Calculated properties

Cu2HgSiS2Se2 [No. 1] was studied in HSE06, where its theoretical bandgap energy equals 1.3 eV.
I_Te in Nb3Te2 [No. 139] (1 in 10) was studied in BEEF-vdW, where its ΔE_sub equals 0.7 eV.
ordered Al1.5Ga0.5GeO5 [No. 8] was studied in HSE06 (remark: doubtful: it includes the strain energy of another functional's geometry), where its alloy formation enthalpy from the Cmcm parent compounds Ga2GeO5 and Al2GeO5 equals 5.474 meV/atom.
Within PBEsol+DMFT, LaCo2Pt3 [Cmmm] is found to have a maximum long-time d-shell magnetic moment in the paramagnetic phase of 1.294 μ_B, a max. instantaneous d moment of 1.781 μ_B and a quasiparticle mass enhancement of 3.095.
In substituting for Al in HfTi2Al4 [I4/mmm] (1 in 16) was studied in rev-vdW-DF2, where its ΔE_sub equals 0.7 eV.
Within r2SCAN+rVV10, the (0 0 1) face of Rh3Ni4 [No. 139] (12.2 Å film) is found to have a near-Fermi-level density of states (DOS, window half-width ≈ 0.2 eV) of 1.027 states/eV per atom, a near-E_F spin polarization of -60.27 % and a largest on-site spin moment of 1.062 μ_B.
NiCu3 [No. 166] was studied in r2SCAN+rVV10, where its near-Fermi-level density of states (DOS, window half-width ≈ 0.4 eV) equals 0.644 states/eV per atom.
Within HSE12s, the (10-10) face of Ni3Cu2Ga [No. 164] (10.3 Å film) is found to have a near-Fermi-level density of states (DOS, window half-width ≈ 0.2 eV) of 0.239 states/eV per atom.
Within PBEsol, neutral Sn_Zr (6-fold site) in Zr10NiSnSb4 [No. 5] (32-atom cell, from the pure elements) is found to have a formation energy E_f of 1.4 eV.
Within r²SCAN, the (10-10) face of Nb2CoAl3 [No. 194] (4.4 Å film) is found to have a near-Fermi-level density of states (DOS, window half-width ≈ 0.2 eV) of 0.616 states/eV per atom, a near-E_F spin polarization of 11.90 % and a largest on-site spin moment of 0.944 μ_B.
MgCN2 [No. 194] was studied in PBEsol, where its cell volume per atom equals 11 Å3/atom.
Within optB88-vdW, the (10-10) surface of ScAl2 [P63/mmc] (4.6 Å film) (remark: doubtful: it includes the strain energy of another functional's geometry) is found to have a surface energy of 1.4 J/m2.
Within r²SCAN, RhPt2Zn [No. 166] is found to have an E_f of -0.2 eV/atom.
ordered Hf0.5Zr0.5SnS4 [No. 10] was studied in HSE06+D3(BJ), where its energy at which optical absorption first reaches 10 per micrometre equals 2.472 eV, its optical reflectivity at a wavelength of 589 nm equals 27.97 %, its real part of the complex refractive index at 589 nm equals 3.224, its absorption index k at 589 nm equals 0.246, its real part of the complex refractive index at 193 nm equals 3.025 and its absorption index k at 193 nm equals 1.791.
Within r²SCAN, Rh_Mg in akimotoite (MgSiO3) (1 in 14) (remark: doubtful: differences from other cells or methods may come from unequal k-meshes, smearings or other settings) is found to have a largest on-site spin moment of 0.777 μ_B.
ZrAgAl [No. 189] was studied in PBEsol, where its lowest optical-branch frequency at the BZ center (negative for an imaginary mode) equals 91.97 1/cm.